compound & case & theory & remark & initial-state Zn 1s core-level binding energy shift relative to the Zn average in the defect-free film [eV] & Zn 1s binding energy shift without final-state effects, relative to the same atom in the absence of the defect [eV] \\
\hline
low-density amorphous InGaZnO₄ (4.75 g/cm³) & Zn atom (bonded to 4 O; 2.26 Å from the defect) at an O vacancy holding one H (charge -1; as H on metal; the missing O was bonded to 1 In, 1 Ga and 2 Zn; nearest metals Zn at 1.7 Å, Ga at 2.0 Å, Zn at 2.3 Å, In at 2.5 Å and Zn at 3.2 Å) & DFT-r2SCAN & not checked against measurements; a learned potential made the glass; it may ionize in a larger cell; metals trap two of the electrons, and in HSE06 such forms are almost never as stable as charge +1; without the cell's charged background, about 0.2 eV higher per unit of positive charge; with the core hole its sign may differ & -0.05 & -0.32 \\